Simulation summary

Task: estimate the r2SCAN+rVV10 result for monoclinic CsSe₃Te (P2₁/c).
Answer: distance to the next valence band 0.44 eV

Q: What does r2SCAN+rVV10 give for monoclinic BrCaCl₂Li (P2₁/m)?
A: The distance to the next valence band is 0.02 eV.

Q: What does r2SCAN give for tetragonal Co₄Ge₄In₂Sr (I4̄2m)?
A: The distance to the next valence band is 0.00 eV.

Q: What does r2SCAN+rVV10 give for NaScSnCl6 (P-31c)?
A: The distance to the next valence band is 0.56 eV.

Task: estimate the r2SCAN+rVV10 result for tetragonal Ba₂Bi₂SeSr₂ (I4/mmm).
Answer: distance to the next valence band 0.10 eV

Task: estimate the r2SCAN+rVV10 result for Ba2CdCl6 (P21/c).
Answer: distance to the next valence band 0.00 eV

Q: What does r2SCAN+rVV10 give for orthorhombic Ba₂GaS₅Sb (Cmc2₁)?
A: The distance to the next valence band is 0.08 eV.

Task: estimate the r2SCAN+rVV10 result for Sr2ZnBi2 (Pbcm).
Answer: distance to the next valence band 0.14 eV

Task: estimate the r2SCAN+rVV10 result for C18H24O2 (P-1).
Answer: distance to the next valence band 0.95 eV

Task: estimate the r2SCAN result for monoclinic BaO₆Sr₂U (Pc).
Answer: distance to the next valence band 0.00 eV

Task: estimate the r2SCAN+rVV10 result for monoclinic AsBr₃K (C2/m).
Answer: distance to the next valence band 0.61 eV

Task: estimate the r2SCAN result for monoclinic FO₂RbSe (P2₁/m).
Answer: distance to the next valence band 0.00 eV

Task: estimate the r2SCAN+rVV10 result for rhombohedral AgIrTe₂ (R3̄m).
Answer: distance to the next valence band 0.00 eV

Task: estimate the r2SCAN result for tetragonal AcF₄Rb (P4/mmm).
Answer: distance to the next valence band 0.10 eV

Task: estimate the r2SCAN result for monoclinic MgSe₃Zn₂ (Cc).
Answer: distance to the next valence band 0.00 eV

Q: What does r2SCAN give for tetragonal CuLiO (I4/mmm)?
A: The distance to the next valence band is 0.48 eV.

Task: estimate the r2SCAN+rVV10 result for orthorhombic CsCu₂I₄Tl (I222).
Answer: distance to the next valence band 0.14 eV

Task: estimate the r2SCAN+rVV10 result for monoclinic AsCsH (C2/m).
Answer: distance to the next valence band 2.01 eV

Q: What does r2SCAN give for rhombohedral GaO₆TlZn₃ (R3m)?
A: The distance to the next valence band is 0.00 eV.

Q: What does r2SCAN give for Ba7BrClF12 (P-6)?
A: The distance to the next valence band is 0.11 eV.

Task: estimate the r2SCAN result for rhombohedral AgClO₂Sr₂ (R3̄m).
Answer: distance to the next valence band 0.00 eV

Task: estimate the r2SCAN+rVV10 result for Cs5BrF4 (C2/m).
Answer: distance to the next valence band 0.32 eV

Task: estimate the r2SCAN+rVV10 result for monoclinic C₄H₈Cl₂O (C2/c).
Answer: distance to the next valence band 0.00 eV

Task: estimate the r2SCAN+rVV10 result for monoclinic InS₂Tl.
Answer: distance to the next valence band 0.53 eV